Simulation summary

RPBE gives a (011)-oriented surface of monoclinic Mo2P (dimolybdenum phosphide) (No. 11) (remark: on (011), next to Mo) a DFT-RPBE N2 dissociation barrier starting from the gas-phase molecule of 1.03 eV, a RPBE activation energy for N2* dissociation of 1.78 eV, a RPBE energy of the N2 dissociation transition state relative to the gas-phase molecule and clean surface of 1.03 eV and a final-state energy E_FS for N2 dissociation (adjacent fragments, RPBE) of -0.09 eV.
r²SCAN+D4 gives TaTeSe (C2/m) a bulk modulus B_0 of 39 GPa.
r²SCAN+rVV10 gives cubic perovskite barium titanium oxide (211) a γ_surf of 1.20 J m⁻².
r2SCAN gives trigonal V2W (12-31) (No. 164) a γ_surf of 3.27 J m⁻².
r2SCAN predicts that tetragonal CsInPt5Te2 (No. 123) has a bulk modulus B_0 of 58 GPa.
r2SCAN gives a (101)-oriented surface of tetragonal Ba3SiO5 (tribarium silicate) (No. 140) a γ_surf of 0.81 J m⁻².
r2SCAN gives orthorhombic Ge3Ru2 (No. 60) a calculated band gap E_g of 0.53 eV. When it is measured, the band gap is 0.52 eV (low-temperature, thermal gap).
HSE06 predicts that orthorhombic GaInO3 (No. 33) has a calculated E_g (direct) of 3.33 eV and a calculated SOC-corrected band gap of 3.30 eV. Experimentally, GaInO3 (β-Ga2O3 type, C2/m) has a band gap of 3.3 eV (approximate).
r2SCAN gives monoclinic As7Cu4O24Te (No. 5) a modulus of elasticity in shear of 43 GPa and a Young's modulus of 117 GPa.
derived from HSE06, and from the study of self-trapping (r²SCAN, with the carrier's self-interaction removed), with any spin-orbit correction gives triclinic magnesium pyrovanadate a calculated band gap (including any spin-orbit correction) minus the self-trapped electron level depth of 2.54 eV.
r2SCAN gives hexagonal Si6Ti2W (No. 180) an atomic volume of 13.7 Å³ per atom.
r2SCAN predicts that orthorhombic SSi3Ti2 (010) (No. 63) (slab: large) has an adsorption energy E_ads of H at the r2SCAN level of 0.38 eV.
r2SCAN gives tetragonal O4Pb2Ti (No. 135) an atomic volume of 16.2 Å³ per atom.
r2SCAN predicts that rhombohedral Rh9SrY2 (10-11) (No. 166) has a γ_surf of 1.77 J m⁻².
r2SCAN predicts that monoclinic Cd4O9Ta2 (No. 14) has a calculated band gap E_g of 2.83 eV.
r2SCAN gives rhombohedral AuLaO2 (No. 166) a formation energy of -2.38 eV/atom.
r2SCAN gives the (11-20) surface of RhPt3Sb4 (P-3m1) a γ_surf of 0.80 J m⁻².
r2SCAN gives tetragonal As4CsRu4Th (No. 123) a formation energy of -0.62 eV/atom.
r2SCAN gives MnSi2 (C2/m) a formation energy of -0.23 eV/atom.
r²SCAN+U predicts that triclinic GeMo31NO47 (No. 1) has a maximum magnetic moment on an individual atom of 1.70 Bohr magnetons.
r2SCAN gives triclinic AsBGe22Ni20Pt4 (10-1) (No. 1) (without spin polarization) a γ_surf of 1.36 J m⁻².
r2SCAN gives orthorhombic AcGeSn (151) (No. 65) a work function of 3.07 eV.
r2SCAN gives orthorhombic FLa4NSn2 (No. 31) a formation energy of -1.59 eV/atom.
DD-r²SCANH with spin-orbit coupling gives monoclinic Pb2O3 (lead sesquioxide) (No. 14) a calculated band gap E_g of 2.27 eV.